P replacing Sc at the coincidence-site interface joining the (111) face of Al<sub>3</sub>Sc to the N-terminated (000-1) face of wurtzite AlN, A = 1.16 nm² per solute, coincidence lattice of 4:13 surface meshes, azimuthal rotation 13.9°, AlN strained by 3.2% and 3.2% / RPBE (remark: not checked against measurements; an idealized interface, with no sites tried inside the AlN; the solute relaxes over 1 Å off that site) / ΔE<sub>seg</sub> for the lowest-energy segregation site, bulk Al<sub>3</sub>Sc substitutional reference (negative = attractive) -1.51 eV
InAs [F-43m], constant hydrostatic P = 4 GPa, tension ∥ [100], other σ<sub>ij</sub> relaxed, σ and ε referenced to the state under P alone / RPBE / Cauchy stress at 15% tensile strain 8.33 GPa / Cauchy stress at 17.5% tensile strain 9.73 GPa / Cauchy stress at 20% tensile strain 11.0 GPa
H-saturated Si(100)-2×1 (two H per dimer, one on each Si), band of the skeletal bend at Si bonded to C, two O and Si (mixed with the motion of the slab's own bonds; the 3rd highest in wavenumber of 3 such; one mode per cell) at the reacting site after the step Si-H* + SiPh(OMe)3 → Si-SiPh(OMe)2* + MeOH, 1.2 nm² surface cell / DFT (PBEsol) (remark: the product may have lower forms; less sure, as it couples to atoms that were held) / ω<sub>harm</sub> 296 cm-1
interstitial Cu in amorphous Ta<sub>4</sub>N<sub>5</sub>, seeded in the largest open-volume sites and relaxed, site-averaged / r2SCAN meta-GGA (remark: this method missed its lab check; a learned potential made the glass; the glass settled further at some sites; an estimate, as the glass settled further at some sites; single hops understate the barrier to diffusion) / solution energy at the saddle point of the lowest-barrier hop, relative to bulk Cu 2.20 eV